{"compound": "tetragonal NpOAt", "space_group": "P4/nmm", "method": "r2SCAN+rVV10", "sizes of spin moments (with spin-orbit coupling, Np) [μB]": 3.20}
{"compound": "MAB phase manganese aluminum boride (001)", "system": "top layer half a layer of AlB2, then 2 Mn", "method": "r2SCAN", "tensile surface stress averaged over directions [N/m]": 1.0}
{"compound": "β-silicon nitride", "space_group": "P6_3/m", "system": "silicon-on-nitrogen antisite complexed with oxygen replacing nitrogen", "method": "HSE06", "transition level above valence band (+2/0) [eV]": 2.53, "transition level below conduction band (+2/0) [eV]": 3.25, "transition level above valence band (0/-1) [eV]": 3.94, "transition level below conduction band (0/-1) [eV]": 1.83, "transition level above valence band (-1/-2) [eV]": 4.33, "transition level below conduction band (-1/-2) [eV]": 1.44}
{"compound": "tetragonal Er5Au2Sb (erbium gold antimonide)", "space_group": "I4/mcm", "system": "(110) facet, top layer 2 Er, then Au", "method": "r2SCAN", "work function [eV]": 3.1}
{"compound": "tetragonal Sr2HfGeO6 (001)", "space_group": "P4/mmm", "system": "top layer SrO, then GeO2, from the bulk band edges", "method": "r2SCAN", "electron affinity [eV]": 1.1}
{"compound": "tetragonal magnesium orthotitanate", "space_group": "P4_122", "system": "aluminum replacing magnesium, crystallographic site 4a located at 0, 0.25, 0", "method": "r2SCAN with HSE06 band edges", "remark": "further charges may be stable", "unpaired electrons (charge +1)": 0.00, "unpaired electrons (charge 0)": 1}
{"compound": "chalcopyrite copper gallium telluride", "system": "gallium-on-copper antisite, optimal growth conditions for forming the defect", "method": "r2SCAN+rVV10 with HSE06 band edges", "remark": "further charges may be stable", "formation energy with Fermi level in mid gap [eV]": 1.61}
{"compound": "monoclinic Ca4Ni3C5 (calcium nickel carbide)", "space_group": "C2/m", "system": "isolated Si impurity", "method": "r2SCAN", "remark": "it replaces C; with a chemical potential of -0.49 eV for the replaced atom", "heat of solution from its element [eV]": 0.34}
{"compound": "monoclinic zirconium oxide", "system": "antimony replacing zirconium", "method": "HSE06", "transition level above valence band (+1/-1) [eV]": 3.17, "transition level below conduction band (+1/-1) [eV]": 2.08}
{"compound": "wurtzite GaN", "space_group": "P63mc", "system": "As on N's site next to P on N's site", "method": "r2SCAN", "binding energy (positive if they attract) (As_N(+1) + P_N(+1) → As_N–P_N(+2)) [eV]": 0.93, "binding energy (positive if they attract) (As_N(+1) + P_N(0) → As_N–P_N(+1)) [eV]": 0.50, "binding energy (positive if they attract) (As_N(0) + P_N(0) → As_N–P_N(0)) [eV]": -0.02}
{"compound": "monoclinic Ca3Al2As4 (calcium aluminum arsenide)", "space_group": "C2/c", "system": "vanadium replacing aluminum, optimal growth conditions for forming the defect", "method": "r2SCAN with HSE06 band edges", "formation energy with Fermi level in mid gap [eV]": 0.54}
{"compound": "SiC", "system": "Cu migration by the interstitial mechanism, 3C, charge +1", "method": "RPA+ on r2SCAN's orbitals", "remark": "this method missed its lab check", "migration barrier (in all three dimensions) [eV]": 1.71}